Ga7N3Sb4 (space group R3, rhombohedral) / PET-OMat-S (machine-learned potential) / min. optical phonon freq. at Γ (imag. as negative): 62.70 cm^-1
Rb2LiAlCl6 (space group Fm-3m, cubic) / PBEsol / min. optical phonon freq. at Γ (imag. as negative): 36.37 cm^-1 / orientationally averaged electronic relative permittivity εr,∞: 3.001 / n∞ (orientational average): 1.732 / double refraction (ne − no): 0.000
Si7C (space group P-4m2) / r2SCAN / min. optical phonon freq. at Γ (imag. as negative): 126.1 cm^-1 / orientation-averaged phonon thermal conductivity at 300 K: 40.70 W/m·K / phonon thermal conductivity perpendicular to the c-axis at 300 K: 42.31 W/m·K / lattice thermal conductivity κL along c at 300 K: 37.49 W/m·K / κl,avg (300 K, no isotope scattering): 41.90 W/m·K
Ca2Rh3As (space group R-3m, rhombohedral), -0.5% biaxial strain in the (0001) plane / PET-OMAD-S (machine-learned potential) / min. optical phonon freq. at Γ (imag. as negative): 98.44 cm^-1
NbSnS2Se2 (space group P-6m2, hexagonal), at 1.5 GPa / HSE06+D3(BJ) / min. optical phonon freq. at Γ (imag. as negative): 25.73 cm^-1
BaCu3O4 (space group Cmmm, orthorhombic), +1% biaxial strain in the (010) plane / r2SCAN / min. optical phonon freq. at Γ (imag. as negative): 105.6 cm^-1
ordered Zn0.5Cd0.5SnPAs (space group C2, monoclinic), +3% uniaxial strain along [001] / PET-MAD-S 1.6 (machine-learned potential) / min. optical phonon freq. at Γ (imag. as negative): 65.17 cm^-1
LaIn2BiTe4 (space group P2/m, monoclinic), +3.6% biaxial strain in the (001) plane / BEEF-vdW (remark: doubtful: differences from other cells or methods may come from unequal k-meshes, smearings or other settings) / min. optical phonon freq. at Γ (imag. as negative): -27.96 cm^-1